Sc3Co2Si3 in Cmcm; r2SCAN; equilibrium crystal shape (ECS) elongation 1.17; Wulff shape flatness 1.173; fractional area of the dominant set of symmetry-equivalent faces on the Wulff polyhedron 21 %; mean specific surface energy of the Wulff polyhedron 1.72 J/m2; formation energy at a particle size of 5 nm -0.588 eV atom⁻¹; sphericity of the Wulff shape 0.94